TaWS4 (space group Cm), sheet, 1 layer
functional: PBE+D3(BJ)
electron affinity: 5.61 eV

cubic CsO4Cl (space group No. 216), (0 0 1) surface plane, 12.1 Å thick layer
functional: DFT-r2SCAN
electron affinity: 1.10 eV

ZnCdMg2O4 (space group No. 156), (11-20) surface plane, 8.3 Å thick layer
functional: DFT-PBEsol
electron affinity: 4.08 eV

ZnHgCdTe3 (space group No. 44), (1 0 0) surface plane, 6.7 Å thick layer
functional: DFT-r2SCAN
electron affinity: 3.82 eV

AlN, (10-10) film, about 14 Å thick
functional: PBE+D3
electron affinity: 2.99 eV

zinc-blende cadmium telluride (space group No. 216), (1 1 0) surface plane, 9.1 Å thick layer
functional: DFT (LDA)
electron affinity: 4.04 eV
experiment: CdTe (zinc blende, F-43m): electron affinity 4.3 eV

Mo2Se3Te (space group No. 8), 2D form, 1L
functional: DFT (LDA)
remark: doubtful
electron affinity: 3.69 eV

BiSbSe2Te, 2D form
functional: DFT-r2SCAN
electron affinity: 4.58 eV

Ag2Na3Cl5 (space group No. 71), (0 1 0) surface plane, 5.5 Å thick layer
functional: DFT-PBEsol
electron affinity: 3.06 eV

Ga2CaAs2 (space group No. 166), (11-20) surface plane, 8.1 Å thick layer
functional: DFT-PBE
electron affinity: 3.48 eV

Al2Ga2P3As (space group No. 8), (0 1 0) surface plane, 7.8 Å thick layer
functional: RPBE
electron affinity: 3.77 eV

AlBAs2 (space group No. 160), (11-20) surface plane, 3.7 Å thick layer
functional: DFT-HSE06
electron affinity: 3.74 eV

GeSnPCl (space group No. 160), (11-20) surface plane, 3.9 Å thick layer
functional: DFT-PBE
electron affinity: 3.72 eV

Zn2SrSb2 (space group No. 164), (11-20) surface plane, 4.6 Å thick layer
functional: DFT-PBE
electron affinity: 3.05 eV

gallium niobate (GaNbO4) (space group No. 12), (1 0 0) surface plane, 6.0 Å thick layer
functional: DFT-r2SCAN
electron affinity: 3.81 eV

W3MoS8 (space group No. 160), 2D form, 1L
functional: DFT-PBEsol
electron affinity: 4.04 eV

GeSc2Se2Te2 (space group No. 44), (1 0 0) surface plane, 8.4 Å thick layer
functional: optB88-vdW
electron affinity: 4.09 eV

calcium manganate (CaMnO3) (space group No. 62), (1 0 0) surface plane, 7.9 Å thick layer
functional: DFT-PBEsol
remark: not the ground state
electron affinity: 5.26 eV

brucite (MgH2O2), 2D form, 5-layer
functional: r2SCAN+D4
electron affinity: 0.60 eV

Li3Al2GaO6 (space group C2/m), (010) surface, 8.5 Å film
functional: DFT-PBEsol
electron affinity: 2.65 eV

AlGa2As2Sb (space group No. 156), (11-20) surface plane, 4.1 Å thick layer
functional: DFT-r2SCAN
electron affinity: 3.64 eV

Al3PAs2 (space group No. 9), (0 1 0) surface plane, 6.0 Å thick layer
functional: DFT-PBEsol
electron affinity: 5.19 eV

WMoS4 (space group Pmma), sheet, 2 layers
functional: HSE06@PBE
electron affinity: 3.78 eV

SiSn (space group No. 51), (0 0 1) surface plane, H-passivated thin film, t = 18.3 Å
functional: DFT-PBE
electron affinity: 4.22 eV